Calculated properties

formula  symmetry  system  functional  remark  result
Hf2Pt3Si4  P-3m1  -  GGA-PBEsol  -  calculated band gap 0.0 eV
K2Ge2Se5  P21/c  -  r²SCAN  -  formation enthalpy -0.8 eV atom⁻¹
W3ReO12  I4mm  -  GGA-PBEsol  -  formation enthalpy -2.1 eV atom⁻¹
YClAt2  R3m  -  HSE06+D3  -  cell volume per atom 37 Å³/atom
Lu2SSe2  Immm  +1% uniaxial strain along [001]  SCAN  -  calculated band gap 1.3 eV
AgBC4N4  P-43m  -  r²SCAN  -  cell volume per atom 19 Å³/atom
Ag9Zn  P4/m  -  MVS  -  near-Fermi-level density of states (DOS, window half-width ≈ 0.2 eV) 0.265 states/eV per atom
YZrSbO6  P-31m  -  LDA  doubtful: it includes the strain energy of another functional's geometry  formation enthalpy -3.1 eV atom⁻¹